Calculated properties

* clean Ru(0001), reaction Ta(NtBu)(NMe2)3 → Ta(NtBu)(NMe2)2* + NMe2* (Ta(NtBu)(NMe2)3 = (tert-butylimido)tris(dimethylamido)tantalum) at a full inhibitor layer of (dimethylamino)trimethylsilane (bound by SiMe3(NMe2) → SiC5H14N* + ½ H2; 1.9 per nm²), 1.57 nm² of surface per supercell: r2SCAN+rVV10 (remark: not checked against measurements; the inhibitors move aside, over an unknown barrier) reaction energy with the products still adsorbed, referenced to the separated reactants 1.32 eV
* the reaction CH3OH* + Cl* → CH3O* + HCl* on Mo(321): r2SCAN+rVV10//rev-vdW-DF2 (remark: not checked against measurements) ΔEr (each adsorbed species calculated separately) 1.13 eV